First-principles data

Calculations on CsMn2TlSb2 (space group P4mm, No. 99) with r²SCAN+rVV10 yield a max. atomic moment of 4.13 μ_B, a volume magnetization μ_0M of 0.00 T and an E(lowest non-FM order) − E(FM) of -245 meV per magnetic atom.
With DFT (r2SCAN), we obtain for Mn2GaPo (space group P4/nmm, No. 129) a max. atomic moment of 3.91 μ_B, a volume magnetization μ_0M of 0.00 T, an abs((N_↑ − N_↓)/(N_↑ + N_↓)) at E_F of 0.00 % and an E(lowest non-FM order) − E(FM) of -130 meV per magnetic atom.
Calculations on Cu2Ru2O5 (space group P1, No. 1) with DFT (r2SCAN) yield a max. atomic moment of 0.88 μ_B, a volume magnetization μ_0M of 0.01 T and an abs((N_↑ − N_↓)/(N_↑ + N_↓)) at E_F of 8 %.
Calculations on Fe8Ti3O16 (space group P2/m, No. 10) with r²SCAN+U (remark: the magnetic order is undecided) yield a max. atomic moment of 3.86 μ_B, a volume magnetization μ_0M of 0.76 T and an E(lowest non-FM order) − E(FM) of -26 meV per magnetic atom.